Task: estimate the r²SCAN result for IrInO₄ (space group P2₁/c, No. 14).
Answer: lattice constant a 5.711 Å, lattice constant b 4.694 Å and lattice constant c 5.534 Å

Task: estimate the HSEsol+SOC result for the (1 0 0) surface of MgCd₂S₃ (space group Cmc2₁, No. 36) (12.2 Å thick layer).
Answer: calculated band gap 3.10 eV

Q: What does PET-OMAD-S (machine-learned potential) give for In₂SbAsS₆Se₂ (space group P1, No. 1)?
A: The volume is 27.0 Å³ per atom.

Q: What does PBEsol+DMFT give for Cr₃Au₅ (space group Cmmm, No. 65) (remark: not the ground state)?
A: The calculated band gap is 0.00 eV.

Task: estimate the PET-OMat-S+D3(BJ) (machine-learned potential) result for BiSbSe₃ (space group Pmn2₁, No. 31).
Answer: shear modulus (Hill average) 15.83 GPa, Young's modulus (Hill average) 40.90 GPa and Poisson's ratio (Hill average) 0.292

Q: What does optB86b-vdW give for a neutral As monovacancy (site 1 of 2) in In₂Al₂PAs₃ (space group Amm2, No. 38) (32-atom cell, chemical potentials of the pure elements) (remark: doubtful: it includes the strain energy of another functional's geometry)?
A: The formation energy is 2.79 eV.

Q: What does PBEsol give for the (1 0 0) surface of FePdNi₄ (space group C2/m, No. 12) (3.8 Å thick layer)?
A: The work function is 4.56 eV.

Task: estimate the r²SCAN result for the (110) surface of Tm2Si2O7 (space group C2/m) (5.3 Å film) (remark: not the ground state).
Answer: magnetic moment 0.36 μB per atom

Q: What does r²SCAN+D3(BJ) give for a freestanding sheet of HfSSe (space group C2/m, No. 12) (3 ML)?
A: The hole mass (harmonic mean over directions) is 0.213 m_e.

Task: estimate the r²SCAN+rVV10 result for S-site Cl in stannite Cu₂ZnGeS₄ (3.12% Cl doping).
Answer: calculated widest gap near the Fermi level 0.336 eV and calculated gap between filled and empty levels 0.336 eV
As measured, undoped Cu2ZnGeS4 (stannite, I-42m) has a band gap of 2.25 eV (300 K, direct).

Q: What does LDA give for TiCuAu8 (space group C2/m) (remark: doubtful: it includes the strain energy of another functional's geometry)?
A: The energy of mixing from TiAu9 and TiCu9 in the C2/m structure is -15.64 meV/atom.

Q: What does r²SCAN give for a neutral Ga-on-Sb antisite (next to 6 Ga) in In2Ga2PSb3 (space group R-3m) (32-atom cell)?
A: The mean outward shift of the defect site's first shell of neighbours is 0.051 Å and the largest shift of a host atom is 0.053 Å.

Q: What does PBEsol give for the (0 1 0) surface of In₂AlN₂P (space group Imm2, No. 44) (5.0 Å thick layer)?
A: The density of states within about 0.2 eV of the Fermi level is 0.211 states/eV per atom.

Q: What does B1WC give for O-site Cl in Ba₂RuInO₆ (space group Fm3̄m, No. 225) (site fraction 1/18) (remark: not the ground state)?
A: The calculated gap between filled and empty levels is 1.069 eV, the net spin moment of the cell is 8 μB and the largest spin moment on one atom is 2.026 μB.

Q: What does r²SCAN+D3(BJ) give for the (0 1 0) surface of Cu₂HfS₃ (space group P2₁/m, No. 11) (5.5 Å thick layer)?
A: The calculated smallest direct gap is 0.403 eV.

Task: estimate the r²SCAN result for CaPd₄Zn₂ (space group I4/mmm, No. 139).
Answer: formation energy -0.53 eV per atom

Task: estimate the r²SCAN result for Ta₂WMo₈ (space group C2/m, No. 12).
Answer: density of states within about 0.4 eV of the Fermi level 0.475 states/eV per atom

Q: What does r²SCAN give for the (110) surface of CaLa4Te5 (space group I4/mmm) (12.7 Å film)?
A: The density of states within about 0.2 eV of the Fermi level is 0.577 states/eV per atom.

Q: What does HISS give for a neutral In antisite on the Ga site (site 1 of 3) in In₄Ga₃N₇ (space group R3m, No. 160) (42 atoms per supercell)?
A: The calculated widest gap near the Fermi level is 1.674 eV and the calculated gap between filled and empty levels is 1.674 eV.

Task: estimate the r²SCAN result for Ru₃RhAl₄ (space group I4/mmm, No. 139).
Answer: calculated band gap 0.00 eV

Task: estimate the r²SCANh result for TiP₂S₆ (space group R3, No. 146).
Answer: calculated widest gap near the Fermi level 2.099 eV and calculated gap between filled and empty levels 2.099 eV

Task: estimate the HSE06 result for the (0 1 0) surface of Sc₂Ge₂Se₅ (space group Cm, No. 8) (5.5 Å thick layer).
Answer: mean distance to the nearest neighbour 2.563 Å, distance between the film's outermost nuclei 3.320 Å and shortest distance between two atoms 2.533 Å

Task: estimate the r²SCAN result for the (101̄0) surface of Sn₂NiF₆ (space group P3̄, No. 147) (15.2 Å thick layer).
Answer: calculated band gap 2.59 eV

Q: What does BEEF-vdW give for Si-site P (site 1 of 5) in Ge₈Si₅C₃ (space group Cm, No. 8) (site fraction 1/15)?
A: The density of states within about 0.4 eV of the Fermi level is 0.159 states/eV per atom.

Task: estimate the r²SCAN result for Na₂MgCoF₆ (space group R3, No. 146).
Answer: volume 11.7 Å³ per atom

Task: estimate the PBEsol result for Fe-site Al (next to 8 Co and 6 Fe) in Fe₆Co₅Pt (space group P3̄m1, No. 164) (site fraction 1/18).
Answer: density of states within about 0.4 eV of the Fermi level 0.931 states/eV per atom, spin polarisation near the Fermi level -65.36 %, net spin moment of the cell 73.65 μB and largest spin moment on one atom 2.787 μB

Task: estimate the r²SCAN result for Hf-site Ti (next to 4 C and 2 N) in Hf₂NbCN₂ (space group I4mm, No. 107) (site fraction 1/10).
Answer: substitution energy -0.02 eV

Q: What does r²SCAN+rVV10 give for a freestanding sheet of CrAlSe₃ (space group P2₁/m, No. 11) (2 ML)?
A: The electron effective mass is 0.96 electron masses.

Task: estimate the PBEsol result for the (1 1 0) surface of TiNbSi₄ (space group F222, No. 22) (8.3 Å thick layer).
Answer: mean distance to the nearest neighbour 2.494 Å, distance between the film's outermost nuclei 7.441 Å and shortest distance between two atoms 2.428 Å

Task: estimate the HSE06 result for CdInSbSe (space group R3m, No. 160).
Answer: lattice constant a 4.518 Å, lattice constant c 21.88 Å, density 5.513 g/cm³, mean distance to the nearest neighbour 2.711 Å and shortest distance between two atoms 2.657 Å

Q: What does rSCAN give for a neutral Ni monovacancy in Ni₂Si₃ (space group P6₃/mmc, No. 194) (Si-rich case, periodic cell with 40 atoms) (remark: doubtful: it includes the strain energy of another functional's geometry)?
A: The formation energy is 1.35 eV.

Task: estimate the PBEsol result for the (1 1 0) surface of Hf₄MoPd₃ (space group P4/mmm, No. 123) (4.6 Å thick layer).
Answer: surface energy 1.85 J/m²